Calculated properties

According to r²SCAN+rVV10, Au on Al's site in Al4Sb3As [P-43m] (an ordered alloy) (remark: this charge state isn't settled) has a QTAIM charge of the Au atom with the defect in the 0 charge state of -0.43 e.